Simulation summary

When the reaction Ir(MeCp)(cod)* → Ir(cyclo[C(CH2)CHCHCHCH])(cod)* + H* on Ir(111) precovered with 5.6 NH per nm² (1.61 nm² cell, cod: 1,5-cyclooctadiene) is calculated with optB88-vdW//rev-vdW-DF2 (remark: the same calculation in rev-vdW-DF2 missed its lab check on clean surfaces' barriers; the layer has a lower arrangement that the search missed; the barrier may be too high, as the path starts above the reactants' lowest state; the search may have missed a lower arrangement of the layer), the barrier height from the adsorbed reactant to the transition state is 1.39 eV.
When the IrF6 + Si3H8 reaction IrF6(g) + 1/2 Si3H8(g) → IrSi(s) + 1/2 SiF4(g) + 4 HF(g) is calculated with ωB97M(2) with measured sublimation enthalpies and rev-vdW-DF2's formation energy of the solid (remark: the same calculation in ωB97M-V missed its lab check), the enthalpy of reaction at 298 K is -11.41 eV.
We ran HSE06 on r2SCAN+rVV10 geometries on Sc,H-codoped monoclinic ZrO2 (P21/c) with Sc on 6.25% of cation sites and H on 3.12% of anion sites (stress-free, one quasi-random Zr30Sc2O62H2 cell) (remark: not checked against measurements) and found that its highest occupied level relative to that of the polar Pca2_1 phase, aligned at the anions is -0.09 eV and its CBO with respect to the polar Pca21 phase, aligned at the anions is -0.15 eV.
When interstitial nitrogen (N_i) diffusion in cubic Mo3Si [Pm-3n] is calculated with r2SCAN+rVV10 on rescaled r2SCAN geometries (remark: not checked against measurements), the 3D migration energy barrier Em without zero-point correction is 0.75 eV and the ZPE-corrected 3D migration barrier (ZPE from r2SCAN) is 0.72 eV.